We ran RPBE//rev-vdW-DF2 on Al(C2H5)2Cp adsorbed on Al-terminated D023-ZrAl3(110) (remark: the same calculation in rev-vdW-DF2 missed its lab check; some starts fell apart, so it may be short-lived) and found that its formation energy (against Al(C2H5)2Cp(g)) is 0.16 eV and its formation energy, ΔE_form, using solid Al, CH4 gas and H2 gas as references is 9.91 eV.